{"compound": "hydroxylated (1̄11) surface of monoclinic HfO₂ with 2.3 terminal and 2.3 bridging OH groups per nm²", "system": "F atom (bonded to W, and to Hf of the surface; one of 3 alike) of intact adsorbed WF6, adsorbed at an areal density of 0.76/nm²", "method": "PBEsol ΔSCF on r2SCAN+rVV10 geometries", "remark": "its lab check passed, but had no case like this", "F 1s core-electron binding energy (CEBE) from the adsorbate-free substrate's vacuum level on a scale anchored to one measured line [eV]": 690.03}
{"compound": "(101)-oriented α-cristobalite SiO₂ with 4.9 × 10¹⁴ surface Si-CH₃ groups/cm²", "system": "F atom (in ClF, which has no bond to the surface; bonded to Cl) of reacted ClF3 (split into ClF (with no bond to the surface), CH3F (with CH3 from the slab, with no bond to the surface) and F (on Si)), adsorbed at an areal density of 0.61/nm²", "method": "PBEsol ΔSCF on r2SCAN+rVV10 geometries", "remark": "its lab check passed, but had no case like this; other products may be lower; less sure, as electrons probably drifted into a level that the hole pulls down", "F 1s core-electron binding energy (CEBE) from the adsorbate-free substrate's vacuum level on a scale anchored to one measured line [eV]": 691.97}
{"compound": "hydroxylated (0001) surface of α-Al₂O₃ with a bridging OH density of 15.3 nm⁻²", "system": "F atom (bonded to Ti; one of 2 alike) of intact adsorbed TiF4, adsorbed at an areal density of 0.73/nm²", "method": "HSE06 ΔSCF on r2SCAN+rVV10 geometries", "remark": "its lab check passed, but had no case like this", "F 1s core-electron binding energy (CEBE) from the adsorbate-free substrate's vacuum level on a scale anchored to one measured line [eV]": 689.51}
{"compound": "amorphous Si₃N₄ (NH₂: 4.3 nm⁻², NH: 4.3 nm⁻²)", "system": "F atom (in C2F3O2; bonded to C; one of 3 alike) of reacted CF3COOH (split into C2F3O2 (on Si) and H (on N)), adsorbed at an areal density of 0.86/nm²", "method": "PBEsol ΔSCF on r2SCAN+rVV10 geometries", "remark": "its lab check passed, but had no case like this; one small patch, and a learned potential made the glass; the surface is metastable, as it has a lower form; other products may be lower", "F 1s core-electron binding energy (CEBE) from the adsorbate-free substrate's vacuum level on a scale anchored to one measured line [eV]": 692.81}